Computed values

## neighbouring pair of N_Te substitutions in the same Te sublayer of a free-standing 2H-MoTe₂ monolayer
HSE06 results
remark: the defect holds the carrier little better than the perfect sheet does; such values missed their lab check
transition level ε(-/2-) measured from the VBM: 1.58 eV
transition level ε(-/2-) measured down from the CBM: -0.01 eV
(-1/-2) transition level referenced to vacuum: -3.64 eV

## Sb on Se's site in free-standing monolayer 1T-SnSe2
r2SCAN+rVV10 results
remark: depends on the cell's size; such values missed their lab check
transition level ε(0/-) measured from the VBM: 1.09 eV
transition level ε(0/-) measured down from the CBM: 0.01 eV
(0/-1) transition level referenced to vacuum: -5.24 eV

## corundum (aluminium oxide), As replacing O (As_O), net spin 0 μB at charge +3 and 1 μB at charge +2, in a metastable form at charge +3
HSE06 results
remark: it has rearranged away from the named sites; one charge is never the lowest (negative U)
transition level ε(3+/2+) measured from the VBM: 2.98 eV
transition level ε(3+/2+) measured down from the CBM: 5.13 eV

## α-aluminum fluoride, substitutional Bi on the Al site
DD-RSH-CAM results
remark: spin-orbit coupling matters here, and is left out; the carriers may be the host's own; a charge may not be stable; the host's gap may be too wide
transition level ε(2+/+) measured from the VBM: 5.07 eV
transition level ε(2+/+) measured down from the CBM: 10.46 eV

## Ca_W in free-standing monolayer 2H-WSe₂
rev-vdW-DF2 results
remark: such values missed their lab check
transition level ε(+/0) measured from the VBM: -0.12 eV
transition level ε(+/0) measured down from the CBM: 1.72 eV
(+1/0) transition level referenced to vacuum: -5.43 eV
transition level ε(0/-) measured from the VBM: 0.72 eV
transition level ε(0/-) measured down from the CBM: 0.88 eV
(0/-1) transition level referenced to vacuum: -4.60 eV

## 4H-carborundum, C self-interstitial paired with an O interstitial defect (Cᵢ–Oᵢ), net spin 1 μB at charge +1 and 0 μB at charge 0
r²SCAN results
remark: this method missed its lab check
transition level ε(+/0) measured from the VBM: 1.64 eV
transition level ε(+/0) measured down from the CBM: 0.97 eV

## monoclinic tetraboron carbide [No. 8], Pt interstitial defect (Ptᵢ)
r2SCAN with HSE06 band edges results
remark: a lower state may be missing; spin-orbit coupling matters here, and is left out; less sure for a partly filled d or f shell; an unsure finite-size correction; the host's gap may be too narrow
transition level ε(2+/+) measured from the VBM: 0.55 eV
transition level ε(2+/+) measured down from the CBM: 3.24 eV

## cubic diamond (carbon), B interstitial defect (Bᵢ), net spin 1 μB at charge 0 and 0 μB at charge -1
DD-r2SCAN results
remark: the same atoms are lower as another defect; may be a broken-symmetry spin state; it has rearranged away from the named sites
transition level ε(0/-) measured from the VBM: 3.06 eV
transition level ε(0/-) measured down from the CBM: 2.53 eV

## B-Nb2O5 [C2/c], vanadium (V, which isn't a vacancy) on Nb's site
HSE06 results
remark: less sure for a partly filled d or f shell; the carriers may be the host's own; a charge may not be stable; the host's gap is unsure; this method missed its lab check
transition level ε(2+/0) measured from the VBM: 1.21 eV
transition level ε(2+/0) measured down from the CBM: 2.87 eV

## cubic Al₄Sb₃As [No. 215], Au replacing Al (Au_Al), an ordered alloy
r2SCAN+rVV10 with HSE06 band edges results
remark: not converged with the cell's size; spin-orbit coupling matters here, and is left out; less sure for a partly filled d or f shell; a charge may not be stable
transition level ε(+/0) measured from the VBM: 0.04 eV
transition level ε(+/0) measured down from the CBM: 1.39 eV

## wurtzite zinc(II) oxide, Ag replacing Zn paired with a Li interstitial defect (Ag_Zn–Liᵢ), in its lowest form at each charge
HSE06 results
remark: not checked against measurements
transition level ε(+/0) measured from the VBM: 0.64 eV
∂(ε(+1/0) − E_VBM)/∂P: -1 meV/GPa
rate of change with pressure of EC − ET for the (+1/0) level: 17 meV/GPa

## anosovite-type tritantalum pentanitride, Ag interstitial defect (Agᵢ)
HSE06 results
remark: a lower state may be missing; less sure for a partly filled d or f shell; a charge may not be stable; this method missed its lab check
transition level ε(3+/+) measured from the VBM: 0.05 eV
transition level ε(3+/+) measured down from the CBM: 2.22 eV

## anatase (titania), vacancy on the Ti sublattice (V_Ti), net spin 1 μB at charge -1 and 0 μB at charge -2, in a metastable form at charge -1
HSE06 results
remark: one charge is never the lowest (negative U)
transition level ε(-/2-) measured from the VBM: 1.85 eV
transition level ε(-/2-) measured down from the CBM: 1.82 eV

## zircon-type ZrSiO₄, As interstitial defect (Asᵢ)
DD-RSH-CAM results
remark: a lower state may be missing; this method missed its lab check
transition level ε(3+/+) measured from the VBM: 5.00 eV
transition level ε(3+/+) measured down from the CBM: 2.99 eV
transition level ε(+/-) measured from the VBM: 5.05 eV
transition level ε(+/-) measured down from the CBM: 2.95 eV
transition level ε(-/3-) measured from the VBM: 6.24 eV
transition level ε(-/3-) measured down from the CBM: 1.76 eV

## hexagonal lanthanum(III) oxide [No. 164], Ni replacing La (Ni_La), net spin 1 μB at charge -2 and 0 μB at charge -3
HSE06 results
remark: it has rearranged away from the named sites
transition level ε(2-/3-) measured from the VBM: 4.48 eV
transition level ε(2-/3-) measured down from the CBM: 0.76 eV

## tetragonal MgZnSe₂ [No. 115], Sn replacing Zn (Sn_Zn), an ordered alloy
G0W0@r2SCAN + r2SCAN+rVV10 relaxation energies results
remark: the host's gap may be too narrow; not converged with the cell's size; not checked against measurements
transition level ε(2+/+) measured from the VBM: 1.53 eV
transition level ε(+/0) measured from the VBM: 1.88 eV